First-principles data

Hg3Zn2Se2Te3(11-20) (R3m), film thickness 4.5 Å by DFT-LDA (remark: doubtful: it includes the strain energy of another functional's geometry) => surface energy σ 0.34 J/m^2
WGe2(110) (I4/mmm), film thickness 7.0 Å by GGA-PBEsol => surface energy σ 1.92 J/m^2
BaSi(001) (Cmcm), film thickness 10.2 Å by MACE-MPA-0 (machine-learned potential) => surface energy σ 0.48 J/m^2
HfTiSi4(010) (Amm2), film thickness 5.4 Å by RPBE (remark: doubtful: it includes the strain energy of another functional's geometry) => surface energy σ 1.93 J/m^2
NbP(11-20) (P-6m2), film thickness 9.9 Å by SevenNet-l3i5 (machine-learned potential) => surface energy σ 2.10 J/m^2
VWN2(100) (Imm2), film thickness 8.5 Å by GGA-PBE => surface energy σ 2.51 J/m^2
LiMgPtSn (F-43m), (110) surface, 6.8 Å film by SevenNet-l3i5 (machine-learned potential) => surface energy σ 0.62 J/m^2
Cr (Im-3m), (111) surface, 6.5 Å film by r2SCAN meta-GGA => surface energy σ 3.84 J/m^2; vs measured: Cr (Im-3m): mean surface energy 2.3 J/m² (at the melting point)
TaP4(101) (P4/mmm), film thickness 5.4 Å by MACE-MPA-0 (machine-learned potential) => surface energy σ 0.69 J/m^2
arsenopyrite-type RuSbS(001), film thickness 11.5 Å by GGA-PBEsol => surface energy σ 1.29 J/m^2
orthorhombic PtGe(100), film thickness 11.5 Å by GGA-PBEsol => surface energy σ 1.55 J/m^2
AlB2 (P6/mmm), (11-20) surface, 10.5 Å film by r2SCAN meta-GGA (remark: doubtful: it includes the strain energy of another functional's geometry) => surface energy σ 2.12 J/m^2
MgCd3S2Te2(11-20) (R3m), film thickness 4.3 Å by PET-OMAD-S (machine-learned potential) => surface energy σ 0.25 J/m^2
TiGeSi(100) (Fdd2), film thickness 6.1 Å by GGA-PBEsol => surface energy σ 2.08 J/m^2
NiPt(100) (C2/m), film thickness 17.4 Å by CHGNet 0.3.0 (machine-learned potential) => surface energy σ 1.24 J/m^2
Hf4CN(010) (Cmmm), film thickness 7.6 Å by GGA-PBE => surface energy σ 2.12 J/m^2
millerite (NiS) (R3m), (11-20) surface, 18.8 Å film by GGA-PBEsol => surface energy σ 0.81 J/m^2
TiVGeSi3(100) (C2), film thickness 4.2 Å by PET-OMAD-S (machine-learned potential) => surface energy σ 1.70 J/m^2
B2 FeRh(110) (Pm-3m), film thickness 6.4 Å by GGA-PBE => surface energy σ 1.93 J/m^2
WN2(11-20) (P-6m2), film thickness 7.2 Å by DFT-LDA (remark: doubtful: it includes the strain energy of another functional's geometry) => surface energy σ 3.98 J/m^2
In3PSb2 (Imm2), (010) surface, 20.1 Å film by GGA-PBEsol => surface energy σ 0.45 J/m^2
MgZn2Se3(11-20) (P3m1), film thickness 6.1 Å by r2SCAN meta-GGA => surface energy σ 0.48 J/m^2
HfPtGe2 (Pmn21), (100) surface, 5.8 Å film by GGA-PBE => surface energy σ 1.27 J/m^2
NaFeO2(11-20) (R-3m), film thickness 8.6 Å by PET-OMat-S (machine-learned potential) => surface energy σ 1.11 J/m^2
HInO2 (Pmn21), (100) surface, 6.7 Å film by GGA-PBE => surface energy σ 1.00 J/m^2
zinc-blende HgTe(110), film thickness 9.2 Å by MS2 (remark: doubtful: it includes the strain energy of another functional's geometry) => surface energy σ 0.16 J/m^2
ZnGeN2(11-20) (R3m), film thickness 4.8 Å by PET-MAD-S 1.6 (machine-learned potential) => surface energy σ 1.51 J/m^2
CdSiCS (P3m1), (11-20) surface, 8.3 Å film by AM05 (remark: doubtful: it includes the strain energy of another functional's geometry) => surface energy σ 0.52 J/m^2
ScSn3 (P63/mmc), (0001) surface, 5.6 Å film by vdW-DF-cx (remark: doubtful: it includes the strain energy of another functional's geometry) => surface energy σ 0.61 J/m^2
Mg3Zn2O5(001) (Immm), film thickness 15.1 Å by SevenNet-0+D3(BJ) (machine-learned potential) => surface energy σ 2.04 J/m^2
chalcopyrite MgSiAs2(110) (I-42d), film thickness 12.6 Å by WC (remark: doubtful: it includes the strain energy of another functional's geometry) => surface energy σ 0.74 J/m^2
W2Mo5 (C2/m), (001) surface, 5.2 Å film by PET-OMAD-S (machine-learned potential) => surface energy σ 3.39 J/m^2